Calculated properties

- interstitial Cl in the subsurface of Si/Ti-terminated Ti$_{5}$Si$_{3}$(0001), 2.1 Cl atoms/nm², lowest-energy site within 2.15 Å below the surface: rev-vdW-DF2 (remark: run without spin, though it may be magnetic) largest displacement of a host atom 0.19 Å, strain energy of the host lattice 0.44 eV
- 4H-carborundum [P6$_{3}$mc, hexagonal], carbon–phosphorus defect pair (C$_\text{i}$–P$_\text{C}$), h configuration on the C sublattice, M(q = +3) = 0 μ_B, M(q = +2) = 1 μ_B, with the q = +2 state metastable: r2SCAN (remark: it has rearranged away from the named sites; the pair isn't bound at some charges; such barriers missed their lab check, and real ones can be far lower) Marcus capture barrier (electron capture at charge +3) 0.17 eV, classical capture barrier from the configuration-coordinate curves (hole capture at charge +2) 0.06 eV, Marcus capture barrier (hole capture at charge +2) 0.11 eV
- amorphous indium gallium oxide with an atomic In:Ga ratio of 1:2, O atom (bonded to 1 In and 2 Ga; 2.86 Å from the defect) at interstitial H (charge -1; as H on metal; nearest metals Ga at 1.6 Å, Ga at 2.2 Å, Ga at 2.6 Å, In at 2.8 Å and Ga at 3.1 Å): HSE06 on r²SCAN geometries (remark: such values missed their lab check; a learned potential made the glass; usually not the lowest form at this charge) quadrupole coupling C_Q of ¹⁷O 4.36 MHz
- α-cristobalite SiO2(101) with 2.4 OSiMe3 and 2.4 OH per nm², band of the symmetric C-H stretch of CH3 bonded to Si (2 modes per cell) at the reacting site before the step O-H* + SiMe3(NMe2) → O-SiMe3* + HNMe2, 1.6 nm² cell: PBEsol (remark: not checked against measurements; one of several forms of this termination) infrared intensity (per cell, field normal to the surface) 1.1 km/mol
- amorphous indium zinc oxide with an atomic In:Zn ratio of 1:2, O atom (bonded to 2 In and 2 Zn; to 2 In and 1 Zn without the defect; 2.55 Å from the defect) at interstitial H (charge -1; as H on metal; nearest metals In at 1.8 Å, Zn at 1.9 Å, Zn at 2.1 Å, In at 2.9 Å and In at 2.9 Å): r2SCAN (remark: not checked against measurements; a learned potential made the glass; usually not the lowest form at this charge; without the cell's charged background, about 0.2 eV higher per unit of positive charge; with the core hole its sign may differ) initial-state O 1s binding-energy shift (relative to its element's mean in the defect-free film) -0.47 eV, initial-state O 1s binding-energy shift (relative to the same atom without the defect) -0.22 eV
- aqueous cleavage of the Si-O bond of Si(CH=CH2)(CH3)2-OSiH3 (a cluster model of a silylated oxide or low-k film) by F⁻, extra explicit waters: 3, etchant: 1 M, mechanism: associative: ωB97M-V/C-PCM//B3LYP-D4 (remark: this method missed its lab check) Gibbs energy of the reactant complex relative to the separated reactants (25 °C) 43.3 kJ/mol, Gibbs energy of the first transition state relative to the separated reactants (Si-F forms, 25 °C) 83.6 kJ/mol, Gibbs energy of the intermediate relative to the separated reactants (adduct, 25 °C) 67.0 kJ/mol, Gibbs energy of the second transition state relative to the separated reactants (Si-O breaks, 25 °C) 73.0 kJ/mol, Gibbs energy of the product complex relative to the separated reactants (25 °C) 62.1 kJ/mol
- cadmium(II) telluride (CdTe), hydrogen–vacancy defect pair (H$_\text{i}$–V$_\text{Te}$), charge +1, C2v symmetry, atom: the defect's H, with 2 Cd as neighbours: r2SCAN bond angle Cd-H-Cd 143 degrees
- Hf-O bond of Hf(OH)$_{3}$-OTi(OH)$_{3}$ (model cluster of doped or mixed HfO$_{2}$) cleaved in water by HCl, with 3 extra waters treated explicitly, 1 mol L⁻¹ preassembled etchant, metal first coordinates the incoming group: ωB97M-V/SMD//B3LYP-D4 (remark: this method missed its lab check; includes the metal's uptake of water; the metal may hold too few waters; forms with a further bridge, which can be much lower, were left out) electronic energy of the second transition state relative to the separated reactants (2 H transfers) -98.0 kJ/mol, electronic energy of the second intermediate relative to the separated reactants (with the bond whole and a new group other than water on the metal) -115.3 kJ/mol, electronic energy of the third transition state relative to the separated reactants (Hf-O breaks) -100.6 kJ/mol